Q: What does ωB97X-D3(BJ) give for the product complex for the gas-phase protonolysis reaction Rh(NH₂)F₅ + NH₃ → Rh(NH₂)₂F₄ + HF (multiplicity: doublet) (remark: spin-contaminated)?
A: The entropy at 298 K and 1 bar relative to the separated reactants is -133.3 J/(mol K), the F-H distance (additional bond between the two reactants) is 1.53 Å, the F-H Mayer bond order (additional bond between the two reactants) is 0.13, the total Hirshfeld charge on the first reactant's atoms is -0.40 e and the net spin population on the first reactant's atoms is 1.93.

Q: What does ωB97X-D3(BJ) give for the reactant-side complex (gas-phase ligand exchange, ZrHCl₃ + AlH₃ → ZrH₂Cl₂ + AlH₂Cl) (singlet state)?
A: The entropy at 298 K and 1 bar relative to the separated reactants is -159.4 J/(mol K), the Zr-Al distance (additional bond between the two reactants) is 2.64 Å, the Zr-Al Mayer bond order (additional bond between the two reactants) is 0.58, the Zr-H distance (additional bond between the two reactants) is 2.10 Å, the Zr-H Mayer bond order (additional bond between the two reactants) is 0.34 and the H-Al distance (additional bond between the two reactants) is 1.66 Å.

Task: estimate the ωB97X-D3(BJ) result for the complex of MoO(CH₃)Cl₃ with In(CH₃)₂Cl formed when MoOCl₄ and In(CH₃)₃ exchange ligands in the gas phase (singlet state).
Answer: entropy at 298 K and 1 bar relative to the separated reactants -178.8 J/(mol K), Cl-In distance (additional bond between the two reactants) 2.58 Å, Cl-In Mayer bond order (additional bond between the two reactants) 0.40 and total Hirshfeld charge on the first reactant's atoms -0.16 e

Task: estimate the ωB97X-D3(BJ) result for the reactant complex of the gas-phase abstraction Ta((CH3)3CN)(N(CH3)2)3 + CH3 → Ta((CH3)3CN)(CH3NCH2)(N(CH3)2)2 + CH4 (multiplicity: doublet).
Answer: entropy at 298 K and 1 bar relative to the separated reactants -90.5 J/(mol K), total Hirshfeld charge on the first reactant's atoms -0.01 e and net spin population on the first reactant's atoms 0.04

Task: estimate the ωB97X-D3(BJ) result for the reactant complex of the gas-phase ligand exchange TaBr5 + SiH(CH3)3 → TaHBr4 + SiBr(CH3)3 (singlet).
Answer: entropy at 298 K and 1 bar relative to the separated reactants -156.8 J/(mol K) and total Hirshfeld charge on the first reactant's atoms -0.13 e

Q: What does ωB97X-D3(BJ) give for an intermediate of the gas-phase ligand exchange Nb((CH3)3CN)(N(CH3)2)3 + SiH2I2 → Nb((CH3)3CN)(N(CH3)2)2I + SiH2IN(CH3)2 (spin singlet, original and newly formed bonds coexisting)?
A: The entropy at 298 K and 1 bar relative to the separated reactants is -206.1 J/(mol K) and the total Hirshfeld charge on the first reactant's atoms is 0.20 e.

Task: estimate the ωB97X-D3(BJ) result for the reactant complex of the gas-phase ligand exchange PtH(CH3)(cod) + AlH3 → PtH2(cod) + AlH2(CH3) (singlet; cod: 1,5-cyclooctadiene).
Answer: entropy at 298 K and 1 bar relative to the separated reactants -168.1 J/(mol K), Pt-Al distance (additional bond between the two reactants) 2.50 Å, Pt-Al Mayer bond order (additional bond between the two reactants) 0.45, H-Al distance (additional bond between the two reactants) 1.78 Å, H-Al Mayer bond order (additional bond between the two reactants) 0.48 and total Hirshfeld charge on the first reactant's atoms 0.19 e

Task: estimate the ωB97X-D3(BJ) result for the encounter complex in the gas-phase protolytic reaction of In(CH₃)₂Cl with HCl yielding In(CH₃)Cl₂ and CH₄ (singlet state).
Answer: entropy at 298 K and 1 bar relative to the separated reactants -125.6 J/(mol K) and total Hirshfeld charge on the first reactant's atoms -0.08 e